DFT results

| Crystal | Space group | Theory | Area-normalized exfoliation energy [meV Å⁻²] |
|---|---|---|---|
| ZrGeO3 | R-3 | r²SCAN+U+rVV10 | 15.01 |